Simulation summary

formula & case & theory & remark & core-level Mg 2p3/2 binding energy (from the vacuum level of the adsorbate-free surface, calibrated to one measured line) [eV] \\
\hline
(111) facet of MgO, hydroxylated to 13.1 bridging OH per nm² & Mg atom (in HMgO; bonded to O, and to 3 O of the surface) of the adsorbed product of the step O-Mg(C5H5)* + H2O → O-Mg(OH)* + CpH (earlier: MgCp2 binds at O-H and loses Cp as CpH), coverage 1.09 per nm² & PBEsol ΔSCF on r²SCAN+rVV10 geometries & its lab check passed, but had no case like this; its calibration, in a metal, may not carry over; the product may have lower forms & 52.24 \\